First-principles data

wurtzite-phase Al0.67Sc0.33N in which phosphorus occupies 2.08% of the anion positions, stress-free, Al32Sc16PN47 SQS supercell, one configuration, monodomain by r2SCAN+rVV10 → clamped-ion piezoelectric constant e33 -0.49 C/m², internal-strain part of the piezoelectric constant e33 2.94 C/m², clamped-ion elastic constant C33 361 GPa
w-Al0.67Sc0.33N:Gd with Gd at 8.33% of cation sites, stress-free, Al28Sc16Gd4N48 SQS supercell, one configuration, monodomain by r2SCAN+rVV10 → clamped-ion piezoelectric constant e33 -0.52 C/m², internal-strain part of the piezoelectric constant e33 3.01 C/m², clamped-ion elastic constant C33 348 GPa
polar orthorhombic (Pca2_1) HfO2, Mo on 12.5% of cation sites, compensating cation vacancies on 6.25% of cation sites, mechanically free, single Hf26Mo4O64 SQS, monodomain, long axis as 1, polarization as 3, sign of P taken from the fluorite reference by r2SCAN+rVV10 (remark: functionals disagree widely) → clamped-ion piezoelectric constant e33 0.55 C/m², internal-strain part of the piezoelectric constant e33 -2.41 C/m²
w-ZnO:Mg with Mg at 66.7% of cation sites, (0001) film, equibiaxial strain -1%, one SQS realization (Mg32Zn16O48), single polarization domain by r2SCAN+rVV10 → clamped-ion piezoelectric constant e33 -0.32 C/m², internal-strain part of the piezoelectric constant e33 1.78 C/m², clamped-ion elastic constant C33 287 GPa
Al-doped polar orthorhombic HfO2 (Pca2₁) with Al on 18.8% of cation sites and charge-compensating vacancies on 4.69% of O sites, mechanically free, single Hf26Al6O61 SQS, monodomain, long axis as 1, polarization as 3, sign of P taken from the fluorite reference by r2SCAN+rVV10 (remark: the polar phase is strongly distorted) → clamped-ion piezoelectric constant e33 0.39 C/m², internal-strain part of the piezoelectric constant e33 -2.61 C/m², clamped-ion elastic constant C33 449 GPa
(Mg, V)-codoped w-AlN with Mg on 16.7% and V on 8.33% of cation sites, stress-free, Al36Mg8V4N48 SQS supercell, one configuration, monodomain by r2SCAN+rVV10 → clamped-ion piezoelectric constant e33 -0.51 C/m², internal-strain part of the piezoelectric constant e33 2.12 C/m², clamped-ion elastic constant C33 427 GPa
(Mg, Zr)-codoped w-AlN with Mg on 8.33% and Zr on 8.33% of cation sites, (0001) film, equibiaxial strain +3%, one SQS realization (Al40Mg4Zr4N48), single polarization domain by r2SCAN+rVV10 → clamped-ion piezoelectric constant e33 -0.27 C/m², internal-strain part of the piezoelectric constant e33 3.04 C/m², clamped-ion elastic constant C33 377 GPa
Zn-doped polar orthorhombic Hf0.5Zr0.5O2 (Pca2₁) with Zn on 3.12% of cation sites and charge-compensating vacancies on 1.56% of O sites, (001) thin film under -2% epitaxial strain, equal biaxial, one Zr16Hf15ZnO63 SQS supercell, single-domain, Cartesian 1 along the longest lattice vector of the polar cell, 3 along +P with fluorite as the zero of polarization by r2SCAN+rVV10 → clamped-ion piezoelectric constant e33 0.64 C/m², internal-strain part of the piezoelectric constant e33 -1.40 C/m², clamped-ion elastic constant C33 447 GPa
Y-doped polar orthorhombic HfO2 (Pca2₁) with Y on 6.25% of cation sites and charge-compensating vacancies on 1.56% of O sites, (111) thin film under +2% epitaxial strain, equal biaxial, one Hf30Y2O63 SQS supercell, single-domain, Cartesian 1 along the longest lattice vector of the polar cell, 3 along +P with fluorite as the zero of polarization by r2SCAN+rVV10 → clamped-ion piezoelectric constant e33 0.55 C/m², internal-strain part of the piezoelectric constant e33 -1.93 C/m², clamped-ion elastic constant C33 426 GPa
ZrO2 (polar orthorhombic, Pca2_1) co-doped with Al on 12.5% and Ge on 6.25% of cation sites, with charge-compensating vacancies on 3.12% of the O sublattice, mechanically free, single Zr26Al4Ge2O62 SQS, monodomain, long axis as 1, polarization as 3, sign of P taken from the fluorite reference by r2SCAN+rVV10 (remark: the polar phase is strongly distorted) → clamped-ion piezoelectric constant e33 0.38 C/m², internal-strain part of the piezoelectric constant e33 -1.91 C/m², clamped-ion elastic constant C33 414 GPa
Er-doped polar orthorhombic Hf0.5Zr0.5O2 (Pca2₁) with Er on 6.25% of cation sites and charge-compensating vacancies on 1.56% of O sites, (111) thin film under -2% epitaxial strain, equal biaxial, one Hf15Zr15Er2O63 SQS supercell, single-domain, Cartesian 1 along the longest lattice vector of the polar cell, 3 along +P with fluorite as the zero of polarization by r2SCAN+rVV10 → clamped-ion piezoelectric constant e33 0.61 C/m², internal-strain part of the piezoelectric constant e33 -2.42 C/m², clamped-ion elastic constant C33 454 GPa
w-GaN:Sc with Sc at 37.5% of cation sites, stress-free, Ga30Sc18N48 SQS supercell, one configuration, monodomain by r2SCAN+rVV10 → clamped-ion piezoelectric constant e33 -0.88 C/m², internal-strain part of the piezoelectric constant e33 2.72 C/m², clamped-ion elastic constant C33 347 GPa
Ba-doped polar orthorhombic HfO2 (Pca2₁) with Ba on 3.12% of cation sites and charge-compensating vacancies on 1.56% of O sites, (001) thin film under -2% epitaxial strain, equal biaxial, one Hf31BaO63 SQS supercell, single-domain, Cartesian 1 along the longest lattice vector of the polar cell, 3 along +P with fluorite as the zero of polarization by r2SCAN+rVV10 → clamped-ion piezoelectric constant e33 0.61 C/m², internal-strain part of the piezoelectric constant e33 -1.51 C/m², clamped-ion elastic constant C33 453 GPa
wurtzite GaN with Gd on 16.7% of the cation sites, (0001) film at -2% biaxial strain, one quasi-random Ga40Gd8N48 cell, single domain by r2SCAN+rVV10 → clamped-ion piezoelectric constant e33 -0.99 C/m², internal-strain part of the piezoelectric constant e33 1.75 C/m², clamped-ion elastic constant C33 412 GPa
Hf-substituted wurtzite Al0.67Sc0.33N (cation-site fraction 12.5%) with compensating cation vacancies (cation-site fraction 4.17%), stress-free, Al24Sc16Hf6N48 SQS supercell, one configuration, monodomain by r2SCAN+rVV10 (remark: functionals disagree widely) → clamped-ion piezoelectric constant e33 -0.29 C/m², internal-strain part of the piezoelectric constant e33 3.71 C/m²
(Mg, Ti)-codoped w-GaN with Mg on 8.33% and Ti on 8.33% of cation sites, (0001) film, equibiaxial strain -2%, one SQS realization (Ga40Mg4Ti4N48), single polarization domain by r2SCAN+rVV10 → clamped-ion piezoelectric constant e33 -0.96 C/m², internal-strain part of the piezoelectric constant e33 1.63 C/m², clamped-ion elastic constant C33 464 GPa
polar Pca2₁ orthorhombic ZrO2, single-domain (001) epitaxial film at +1% in-plane biaxial strain, 1 ∥ long axis, 3 ∥ polarization defined relative to the fluorite phase by r2SCAN+rVV10 → clamped-ion piezoelectric constant e33 0.64 C/m², internal-strain part of the piezoelectric constant e33 -2.62 C/m², clamped-ion elastic constant C33 415 GPa
wurtzite-phase ZnO in which selenium occupies 8.33% of the anion positions, single-domain configuration, supercell of Zn48O44Se4, σ_ij = 0 for all components by r2SCAN+rVV10 → clamped-ion piezoelectric constant e33 -0.64 C/m², internal-strain part of the piezoelectric constant e33 1.91 C/m², clamped-ion elastic constant C33 297 GPa
w-Ga0.75Sc0.25N:B with B at 2.08% of cation sites, stress-free, Ga35Sc12BN48 SQS supercell, one configuration, monodomain by r2SCAN+rVV10 → clamped-ion piezoelectric constant e33 -0.88 C/m², internal-strain part of the piezoelectric constant e33 2.41 C/m², clamped-ion elastic constant C33 386 GPa
polar orthorhombic (space group No. 29) ZrO2 with Sn on 3.12% of cation sites and uncompensated V_O on 1.56% of the O sublattice, mechanically free, single Zr31SnO63 SQS, monodomain, long axis as 1, polarization as 3, sign of P taken from the fluorite reference by r2SCAN+rVV10 → clamped-ion piezoelectric constant e33 0.67 C/m², internal-strain part of the piezoelectric constant e33 -2.17 C/m², clamped-ion elastic constant C33 412 GPa
orthorhombic Pca2₁ HfO2 with Zr on 25% of cation sites, the dopants ordered in consecutive neighbouring cation planes perpendicular to the polar phase's a axis, cell and ions relaxed to zero stress, Hf24Zr8O64 cell, single-domain state, 1 along the long axis, 3 along P measured from the fluorite phase by r2SCAN+rVV10 → clamped-ion piezoelectric constant e33 0.63 C/m², internal-strain part of the piezoelectric constant e33 -2.10 C/m², clamped-ion elastic constant C33 446 GPa
(Mg, Zr)-codoped w-AlN with Mg on 8.33% and Zr on 8.33% of cation sites, stress-free, Al40Mg4Zr4N48 SQS supercell, one configuration, monodomain by r2SCAN+rVV10 → clamped-ion piezoelectric constant e33 -0.45 C/m², internal-strain part of the piezoelectric constant e33 2.37 C/m², clamped-ion elastic constant C33 428 GPa
Be-doped polar orthorhombic HfO2 (Pca2₁) with Be on 9.38% of cation sites and charge-compensating vacancies on 4.69% of O sites, mechanically free, single Hf29Be3O61 SQS, monodomain, long axis as 1, polarization as 3, sign of P taken from the fluorite reference by r2SCAN+rVV10 (remark: the polar phase is strongly distorted; a more distorted form of the stress-free polar phase is lower) → clamped-ion piezoelectric constant e33 0.49 C/m², internal-strain part of the piezoelectric constant e33 -1.20 C/m², clamped-ion elastic constant C33 448 GPa
Be-doped polar orthorhombic Hf0.5Zr0.5O2 (Pca2₁) with Be on 3.12% of cation sites and charge-compensating vacancies on 1.56% of O sites, (111) thin film under -2% epitaxial strain, equal biaxial, one Zr16Hf15BeO63 SQS supercell, single-domain, Cartesian 1 along the longest lattice vector of the polar cell, 3 along +P with fluorite as the zero of polarization by r2SCAN+rVV10 → clamped-ion piezoelectric constant e33 0.58 C/m², internal-strain part of the piezoelectric constant e33 -2.36 C/m², clamped-ion elastic constant C33 449 GPa